Calculated properties

An ordered monolayer of the alcohol C8H18O (R-OH → RO* + H*, R = octyl, H* on a surface anion) on bare tetragonal SrTiO3(001), SrO-ended (molecular coverage 3.3 nm⁻², 1 per periodic cell) was studied in rev-vdW-DF2 (remark: not checked against measurements), where its average reaction energy per adsorbate (uncoated surface and gas as reference, negative = favourable) equals -1.85 eV and its reaction energy per unit area relative to the uncoated surface and gas-phase molecules (negative = favorable) equals -6.1 eV/nm².
An ordered monolayer of the carboxylic acid C12H22O2 (R-COOH → RCOO* + ½ H2, R = undec-10-enyl) on unmodified cobalt (0001) (molecular coverage 3.81 nm⁻², 1 per periodic cell) was studied in rev-vdW-DF2 (remark: not checked against measurements), where its average reaction energy per adsorbate (uncoated surface and gas as reference, negative = favourable) equals -1.87 eV, its reaction energy per unit area relative to the uncoated surface and gas-phase molecules (negative = favorable) equals -7.1 eV/nm² and its work function Φ of the uncoated substrate equals 5.22 eV.
Within optB88-vdW on rev-vdW-DF2 geometries, an ordered monolayer of the aminosilane C15H35NOSi (O-H* + R-SiMe2(NMe2) → O-SiMe2R* + HNMe2, R = 11-hydroxyundecyl) on hydroxylated α-Al2O3(0001) surface with 15.3 bridging OH groups per nm² (molecular coverage 2.04 nm⁻², 2 per periodic cell) (remark: not checked against measurements) is found to have an average reaction energy per adsorbate (uncoated surface and gas as reference, negative = favourable) of -1.62 eV.
An ordered monolayer of the alcohol C4H10O (R-OH → RO* + ½ H2, R = butyl) on unmodified platinum (111) (molecular coverage 3.75 nm⁻², 1 per periodic cell) was studied in rev-vdW-DF2 (remark: not checked against measurements), where its average reaction energy per adsorbate (uncoated surface and gas as reference, negative = favourable) equals 0.05 eV, its reaction energy per unit area relative to the uncoated surface and gas-phase molecules (negative = favorable) equals 0.2 eV/nm² and its work function Φ of the uncoated substrate equals 5.98 eV.
An ordered monolayer of the amine C8H19N (R-NH2 → RNH2*, R = octyl) on bare monoclinic ZrO2(001) (2.48 molecules per nm², 2 per cell) was studied in BEEF-vdW on rev-vdW-DF2 geometries (remark: not checked against measurements; the surface may rebuild to a lower form; includes a rearrangement of the surface), where its average reaction energy per adsorbate (uncoated surface and gas as reference, negative = favourable) equals -1.65 eV.
Within r2SCAN+rVV10 on rev-vdW-DF2 geometries, an ordered monolayer of the carboxylic acid C12H24O2 (R-COOH → RCOO* + H*, R = undecyl, H* on a surface anion) on bare (10-10) surface of AlN (molecular coverage 3.24 nm⁻², 1 per periodic cell) (remark: not checked against measurements) is found to have an average reaction energy per adsorbate (uncoated surface and gas as reference, negative = favourable) of -5.62 eV.
An ordered monolayer of the thiol C12H10S (R-SH → RS* + H*, R = biphenyl-4-yl, H* on a surface anion) on adsorbate-free rutile-type SnO2(110) (molecular coverage 2.33 nm⁻², 1 per periodic cell) was studied in optB88-vdW on rev-vdW-DF2 geometries (remark: not checked against measurements; sensitive to the slab's thickness), where its average reaction energy per adsorbate (uncoated surface and gas as reference, negative = favourable) equals -2.92 eV.
An ordered monolayer of the carboxylic acid C5H10O2 (R-COOH → RCOO* + ½ H2, R = butyl) on bare Pd(111) (4.36 molecules per nm², 2 per cell) was studied in rev-vdW-DF2 (remark: not checked against measurements; r2SCAN+rVV10's magnetism here may be an artefact), where its average reaction energy per adsorbate (uncoated surface and gas as reference, negative = favourable) equals -0.64 eV, its reaction energy per unit area relative to the uncoated surface and gas-phase molecules (negative = favorable) equals -2.8 eV/nm² and its work function Φ of the uncoated substrate equals 5.56 eV.
An ordered monolayer of the amine C4H11N (R-NH2 → RNH2*, R = butyl) on bare WC(0001), ending in W (molecular coverage 3.9 nm⁻², 2 per periodic cell) was studied in BEEF-vdW on rev-vdW-DF2 geometries (remark: not checked against measurements), where its average reaction energy per adsorbate (uncoated surface and gas as reference, negative = favourable) equals -1.06 eV and its work function Φ of the uncoated substrate equals 5.11 eV.
Within BEEF-vdW on rev-vdW-DF2 geometries, an ordered monolayer of the amine C8H19N (R-NH2 → RNH2*, R = octyl) on unmodified silver (111) (molecular coverage 5.56 nm⁻², 2 per periodic cell) (remark: not checked against measurements; not every molecule is bonded to the surface) is found to have an average reaction energy per adsorbate (uncoated surface and gas as reference, negative = favourable) of -0.72 eV.
Within BEEF-vdW on rev-vdW-DF2 geometries, an ordered monolayer of the amine C12H27N (R-NH2 → RNH2*, R = dodecyl) on unmodified rhenium (0001) (molecular coverage 4.36 nm⁻², 2 per periodic cell) (remark: not checked against measurements) is found to have an average reaction energy per adsorbate (uncoated surface and gas as reference, negative = favourable) of -1.34 eV and a work function Φ of the uncoated substrate of 5.24 eV.
Within r2SCAN+rVV10 on rev-vdW-DF2 geometries, an ordered monolayer of the carboxylic acid C7HF5O2 (R-COOH → RCOO* + ½ H2, R = pentafluorophenyl) on unmodified copper (100) (molecular coverage 3.16 nm⁻², 2 per periodic cell) (remark: not checked against measurements) is found to have an average reaction energy per adsorbate (uncoated surface and gas as reference, negative = favourable) of -1.74 eV and a work function Φ of the uncoated substrate of 4.65 eV.
Within r2SCAN+rVV10 on rev-vdW-DF2 geometries, an ordered monolayer of the carboxylic acid C7H6O2 (R-COOH → RCOO* + H*, R = phenyl, H* on a surface anion) on clean hexagonal La2O3(0001) slab (molecular coverage 4.99 nm⁻², 2 per periodic cell) (remark: not checked against measurements; includes a rearrangement of the surface) is found to have an average reaction energy per adsorbate (uncoated surface and gas as reference, negative = favourable) of -2.48 eV.
Within optB88-vdW on rev-vdW-DF2 geometries, an ordered monolayer of the sulfonic acid C6H6O3S (R-SO3H → RSO3* + H*, R = phenyl, H* on a surface anion) on bare MgO(100) (3.79 molecules per nm², 2 per cell) (remark: not checked against measurements) is found to have an average reaction energy per adsorbate (uncoated surface and gas as reference, negative = favourable) of -2.61 eV.
Within optB88-vdW on rev-vdW-DF2 geometries, an ordered monolayer of C6H6O (R-OH → RO* + ½ H2, R = phenyl) on bare (100) surface of TiN (molecular coverage 3.2 nm⁻², 2 per periodic cell) (remark: not checked against measurements; a ring has leant over, and binds through its carbons) is found to have an average reaction energy per adsorbate (uncoated surface and gas as reference, negative = favourable) of -2.05 eV.
An ordered monolayer of the thiol C6H6S (R-SH → RS* + ½ H2, R = phenyl) on unmodified aluminum (111) (molecular coverage 3.63 nm⁻², 1 per periodic cell) was studied in optB88-vdW on rev-vdW-DF2 geometries (remark: not checked against measurements; a thicker slab binds a little more weakly), where its average reaction energy per adsorbate (uncoated surface and gas as reference, negative = favourable) equals -1.59 eV.